Simulation summary

formula; space group; functional; volume [Å³ per atom]
TiTaB2; Amm2; GGA-PBEsol; 10.7